crystal & space group & case & method & remark & result \\
\hline
WClBr$_3$ → WClBr$_2$ + Br (gas phase) & - & - & r2SCAN-D4//ωB97X-D3(BJ) & not checked against measurements & bond dissociation energy at 0 K 3.47 eV \\
CH$_3$CH(ads) → CH$_3$C(ads) + H(ads) on tetragonal MoSi$_2$(110) (Mo/Si termination) & - & - & RPBE//rev-vdW-DF2 & - & activation barrier from the adsorbed reactant 0.16 eV \\
Ti substituting for one Al atom at a depth of 2.1 Å in Al/Co-terminated CoAl(110) & - & - & r2SCAN+rVV10 on rescaled rev-vdW-DF2 geometries & the same calculation in rev-vdW-DF2 missed its lab check on pure metals; the slab may have a lower magnetic state & substitution energy (Ti taken from solid Ti, Al returned to solid Al) -0.18 eV; segregation energy (from the like site 4.1 Å deep, negative if this site is favored) -0.25 eV \\
diamond-cubic Ge & Fd-3m & In on Ge's site, charge -1 & DFT (PBEsol) & the host's gap nearly or wholly closes in this functional & stretching force constant between In and Ge (the 4 nearest Ge) 7.2 eV/Å² \\
gaseous ZrCl2Br & - & name: bromodichlorozirconium & binary-encounter-Bethe (BEB) theory on Hartree-Fock orbitals with an ωB97M-V threshold & not checked against measurements; Hartree-Fock's electronic state may differ from DFT's & total electron-impact ionization cross section at 70 eV 13.9 Å²; total electron-impact ionization cross section at 100 eV 13.3 Å²; total electron-impact ionization cross section at 200 eV 10.2 Å²; total electron-impact ionization cross section at 500 eV 5.86 Å²; total electron-impact ionization cross section at 1000 eV 3.52 Å² \\
gas-phase dissociative ionization e⁻ + HfCpMe2 → HfCpMe + CH3⁺ + 2 e⁻ & - & - & B2GP-PLYP-D3(BJ)//ωB97X-D3(BJ) & not checked against measurements & thermochemical threshold energy at 0 K 12.90 eV \\
RuO(OH)$_2$⁻ formation by electron attachment to gas-phase RuO$_2$(OH)$_2$ with loss of a neutral oxygen atom & - & - & B2GP-PLYP-D3(BJ)//ωB97X-D3(BJ) & not checked against measurements & thermochemical threshold energy at 0 K 2.58 eV \\
HCl adsorbed on bare Pd(111) & - & coverage 0.95 per nm², reacted: split into Cl (on Pd) and H (on Pd), 1 Cl-H bond opened & r2SCAN+rVV10 & - & nonlocal dispersion term of the adsorption energy -0.23 eV \\
gas-phase dissociative ionization e⁻ + BEt2Cl → BEt2 + Cl⁺ + 2 e⁻ & - & - & r2SCAN-D4//ωB97X-D3(BJ) & not checked against measurements & thermochemical threshold energy at 0 K 18.27 eV \\
lone silver adatom on suspended monolayer 1H-MoSe$_2$ with one oxygen dopant replacing an Se atom of the upper face & - & where it lands from below & r2SCAN+rVV10 & this method missed its lab check & height above the sheet's mid-plane -3.74 Å \\
the reaction NbF5(g) + 13/2 SiH3Cl(g) → NbSi2(s) + 5/4 SiF4(g) + 13/4 SiH2Cl2(g) + 13/2 H2(g) & - & - & RPBE//rev-vdW-DF2 & this method missed its lab check, putting depositions too far uphill & electronic reaction energy -2.93 eV; reaction free energy with each gas at 1 bar (200 °C) -4.45 eV; reaction free energy with each gas at 1 bar (300 °C) -4.74 eV; reaction free energy with each gas at 1 bar (400 °C) -5.03 eV \\
otherwise hydrogen-covered silicon (001)-(2×1) surface & - & reaction SiCl3* + H* → SiCl2* + HCl(g) (elimination from an adsorbed fragment; the group's Cl leaves with the other site's H, and its Si atom bonds to that site) at the two atoms of one dimer (Si-SiCl3 and Si-H), 2.36 nm² cell & HSE06-D3(BJ)//r2SCAN+rVV10 & not checked against measurements & activation barrier 2.97 eV; reverse barrier (from the adsorbed products) 0.87 eV \\
gas-phase reaction GeMe3(NEtMe) → GeHMe3 + MeN=CHMe & - & - & PBE0-D3(BJ) & not checked against measurements & reaction enthalpy at 298 K 87.9 kJ/mol; reaction entropy at 298 K and 1 bar 165 J/(mol K) \\
gas-phase dissociative ionization e⁻ + SiH2Me → SiHMe⁺ + H + 2 e⁻ & - & - & PBE0-D3(BJ)//ωB97X-D3(BJ) & not checked against measurements & thermochemical threshold energy at 0 K 11.12 eV \\
amorphous InGaZnO4 & - & Ga atom (bonded to 4 O; 2.38 Å from the defect) at interstitial H (charge +1; as a hydroxyl; nearest metals Ga at 2.4 Å, Ga at 2.5 Å, In at 2.5 Å, In at 2.6 Å and Zn at 3.3 Å) & HSE06 on r2SCAN geometries & such values missed their lab check; a learned potential made the glass & quadrupole coupling C_Q of ⁷¹Ga -11.6 MHz \\
amorphous indium gallium oxide with an atomic In:Ga ratio of 3:1 & - & O atom (bonded to 4 In at 2.10 to 2.26 Å), defect-free, quenched sample 3 & LAK on r2SCAN geometries & such values missed their lab check; a learned potential made the glass & quadrupole coupling C_Q of ¹⁷O -1.45 MHz \\